{"formula": "SrRu2Ge2", "sg": "I4/mmm", "case": "(100) surface, 8.6 Å film", "xc": "r2SCAN", "mean NN distance [angstrom]": 2.586, "slab thickness between the outermost nuclei [angstrom]": 6.601, "minimum interatomic distance [angstrom]": 2.389}
{"formula": "Fe2 Si2 Zr1(100) surface", "sg": "No. 139", "case": "film thickness 5.7 Å", "xc": "PBEsol", "mean NN distance [angstrom]": 2.344, "slab thickness between the outermost nuclei [angstrom]": 3.949, "minimum interatomic distance [angstrom]": 2.190}
{"formula": "Cr1 F6 Sr1(11-20) surface", "sg": "No. 166", "case": "film thickness 10.7 Å", "xc": "r2SCAN", "mean NN distance [angstrom]": 1.922, "slab thickness between the outermost nuclei [angstrom]": 9.751, "minimum interatomic distance [angstrom]": 1.783}
{"formula": "Br1 Cl1 Zr1", "sg": "No. 160", "case": "two-dimensional structure, 3 layers thick", "xc": "r2SCAN+D3(BJ)", "mean NN distance [angstrom]": 2.653, "vertical distance between the top and bottom atoms [angstrom]": 16.89, "mean spacing of neighbouring layers [angstrom]": 6.676}